DFT results

Compound & System & Theory & Remark & Result \\
\hline
amorphous SiOₓ with x = 1.5 (modelled as Si44O66) & reaction Si-Si + H2O → Si-OH + H-Si of one molecule with one Si-Si bond, lowest found in a search over such bonds & PBE0-D3(BJ) on r2SCAN+rVV10 geometries & the same calculation in r2SCAN+rVV10 missed its lab check on reaction energies; the glass is a bond-switching model & product-state energy with the free molecule plus empty glass as the zero of energy (negative = more stable) -1.29 eV \\
methylated amorphous SiO2 with 2.8 Si-CH3/nm² and 1.4 OH/nm² (model of SiOCH) & reaction O-H* + EtI → O-C2H5* + HI (EtI = iodoethane), 1.45 nm² cell & HSE06-D3(BJ)//r2SCAN+rVV10 with a ωB97M-V cluster correction & not checked against measurements; one patch of a glass that a learned potential made; the slab may have a lower form & reaction energy to the adsorbed products, relative to the separated reactants -0.10 eV; reaction energy from the separated reactants to the separated products 0.20 eV; energy of desorption of the volatile product 0.29 eV \\
a-Si3N4 with an areal density of 4.3 per nm² for NH2 and 4.3 per nm² for NH & reaction N-H* + Ge2H6 → N-GeH3* + GeH4, 1.16 nm² cell & HSE06-D3(BJ)//r2SCAN+rVV10 & not checked against measurements; its edge-sharing tetrahedra may be unusually reactive; one patch of a glass that a learned potential made; the slab has a lower form & reaction energy to the adsorbed products, relative to the separated reactants -0.37 eV; reaction energy from the separated reactants to the separated products 0.04 eV; energy of desorption of the volatile product 0.41 eV \\
CH3C(C)CHC(CH2)CH3* + O* -> CH3C(C)CHC(CH)CH3* + OH* on Ru (0001) & - & RPBE//rev-vdW-DF2 & not checked against measurements & reaction energy relative to isolated adsorbed species, without coadsorbate interactions 0.19 eV \\